First-principles data

* Ir2PdSi2 (space group #127): r²SCAN average volume per atom 13.7 Å³ per atom
* MgHg4SeTe4 (space group #44): r²SCAN average volume per atom 33.7 Å³ per atom